DFT results

formula  system  functional  remark  result
rearranged OH-terminated amorphous InGaZnO4 after adsorption of 3.4 HCl/nm²  1.16 nm² cell  r²SCAN+rVV10  a rebuilt layer, which a real surface needn't reach; from a provisional projection; one patch of a glass that a learned potential made  ⟨ICOHP⟩ of intact Ga–O back bonds, before modification, surface Ga sites taking up 1 added Cl -5.99 eV; final-state average ICOHP of the unbroken back bonds to O of surface Ga atoms having 1 added Cl neighbors -5.24 eV
initially bare HfO2(-111) (monoclinic phase), 1.5 O/nm² exchanged, 2 Br in for every O out  1.31 nm² cell  r²SCAN+rVV10  from a provisional projection  ⟨ICOHP⟩ of intact Hf–O back bonds, before modification, surface Hf sites taking up 1 added Br -4.36 eV; final-state average ICOHP of the unbroken back bonds to O of surface Hf atoms having 1 added Br neighbors -4.42 eV
rearranged form of α-cristobalite SiO2(101) with NH2, after replacing 1.2 NH2 per nm² by Cl  1.63 nm² cell  r²SCAN+rVV10  from a provisional projection; the surface is metastable, as it has a lower form  ⟨ICOHP⟩ of intact Si–O back bonds, before modification, surface Si sites taking up 1 added Cl -8.89 eV; final-state average ICOHP of the unbroken back bonds to O of surface Si atoms having 1 added Cl neighbors -8.97 eV
initially bare MgO(100) after substitution of 5.7 O per nm², each by 2 Cl  1.41 nm² cell  r²SCAN+rVV10  a rebuilt layer, which a real surface needn't reach; from a provisional projection  ⟨ICOHP⟩ of intact Mg–O back bonds, before modification, surface Mg sites taking up 1 added Cl -1.41 eV; final-state average ICOHP of the unbroken back bonds to O of surface Mg atoms having 1 added Cl neighbors -1.45 eV
Y2O3(111) (bixbyite phase, hydroxylated, 3.1 μ-OH/nm²) + 0.5 adsorbed HF/nm²  1.94 nm² cell  r²SCAN+rVV10  from a provisional projection  ⟨ICOHP⟩ of intact Y–O back bonds, before modification, surface Y sites taking up 1 added F -3.33 eV; final-state average ICOHP of the unbroken back bonds to O of surface Y atoms having 1 added F neighbors -3.00 eV
α-Al2O3(0001) following HBr adsorption on the bare surface to θ = 10.2 nm⁻²  1.37 nm² cell  r²SCAN+rVV10  a rebuilt layer, which a real surface needn't reach; from a provisional projection  ⟨ICOHP⟩ of intact Al–O back bonds, before modification, surface Al sites taking up 1 added Br -5.02 eV; final-state average ICOHP of the unbroken back bonds to O of surface Al atoms having 1 added Br neighbors -4.87 eV
initially bare monoclinic ZrO2 (-111) surface at a HCl coverage of 5.3 nm⁻²  1.33 nm² cell  r²SCAN+rVV10  a rebuilt layer, which a real surface needn't reach; from a provisional projection  ⟨ICOHP⟩ of intact Zr–O back bonds, before modification, surface Zr sites taking up 1 added Cl -4.10 eV; final-state average ICOHP of the unbroken back bonds to O of surface Zr atoms having 1 added Cl neighbors -4.14 eV
initially bare C-type (bixbyite) In2O3(111) after HBr adsorption to a surface coverage of 3.4 per square nanometer  1.78 nm² cell  r²SCAN+rVV10  from a provisional projection  ⟨ICOHP⟩ of intact In–O back bonds, before modification, surface In sites taking up 1 added Br -3.83 eV; final-state average ICOHP of the unbroken back bonds to O of surface In atoms having 1 added Br neighbors -3.40 eV